DFT results

optB88-vdW//rev-vdW-DF2 predicts that the reaction Al(Me-amd)* → Al* + Me-amd* on Al/Cu-terminated θ-CuAl2(101) (Me-amd: N,N'-dimethylacetamidinate) (remark: this method puts whole depositions too far uphill) has a reaction energy at infinite separation of the adsorbed species of 0.16 eV.
RPBE//r²SCAN+rVV10 predicts that the reaction C2H5* + H* → C2H6(g) (recombinative desorption) at an adatom and the nearest rest atom (N-C2H5 and In-H) on otherwise H-covered InN(0001)-2×2 with N adatoms (1.30 nm² cell) (remark: not checked against measurements) has a ΔEr to the adsorbed product state, prior to desorption of 1.11 eV.